Simulation summary

Formula, Case, Theory, Remark, Result
the aqueous equilibrium [Co(H2O)6]²⁺ + C6H12NO4⁻ ⇌ [Co(C6H12NO4)(H2O)2]⁺ + 4 H2O, "ligand, in any protonation state: bicinate", r2SCAN-D4/SMD//B3LYP-D4 with no outer waters, the same calculation in ωB97M-V/SMD missed its lab check; the method's mean absolute error on like measurements is 10.1 log units, log10 K_assoc at T = 25 °C 16.7
monoclinic Ga2O3, "titanium-carbon pair (TiGa–CO), charge +1, on the O site with 3 Ga at 1.84 to 1.94 Å and the Ga site with 6 O at 1.94 to 2.07 Å, atom: O with 2 Ga at 1.86 to 2.01 Å and 1 Ti at 1.90 Å, 1.9 Å from the defect", PBEsol ΔSCF on r2SCAN geometries, such values missed their lab check, ΔE_B(O 1s) relative to the same site in the perfect lattice 0.50 eV; O 1s core-level shift with respect to the site-averaged pristine bulk value 0.28 eV
breakdown of SiH3SiHSiH2 already adsorbed on Co/Si-terminated CoSi2(110) into SiH2SiH* and SiH3*, -, harmonic transition-state theory on rev-vdW-DF2, this method missed its lab check on barriers; the saddle is mainly another motion than the bond's breaking, "log10 of the forward rate coefficient in s⁻¹ at 200 °C 11.6; log10 of the forward rate coefficient in s⁻¹ at 300 °C 11.7; log10 of the forward rate coefficient in s⁻¹ at 400 °C 11.7; log10 of the reverse rate constant in s⁻¹ at 300 °C, per site at unit coverages 4.2"
gaseous AlCl3(NHMe2), name: trichloro(dimethylamine)aluminium, binary-encounter-Bethe (BEB) theory on G0W0 levels//ωB97X-D3(BJ), not checked against measurements, electron-impact total ionization cross section (TICS) at 12 eV 0.299 Å²; electron-impact total ionization cross section (TICS) at 15 eV 2.79 Å²; electron-impact total ionization cross section (TICS) at 20 eV 7.76 Å²; electron-impact total ionization cross section (TICS) at 30 eV 14.7 Å²; electron-impact total ionization cross section (TICS) at 50 eV 20.2 Å²; electron-impact total ionization cross section (TICS) at 70 eV 21.1 Å²